crystal; case; functional; remark; C_Q (e²qQ/h) of ⁷¹Ga [MHz]; EFG tensor asymmetry
low-density amorphous structure of InGaZnO4 at 4.75 grams per cubic centimetre; "Ga atom (bonded to 5 O; 3.87 Å from the defect) at interstitial H (charge +1; as a hydroxyl; nearest metals Zn at 2.5 Å, In at 2.6 Å, Zn at 2.6 Å, In at 2.8 Å and In at 3.0 Å)"; r2SCAN meta-GGA; "such values missed their lab check; a learned potential made the glass"; 6.9; 0.75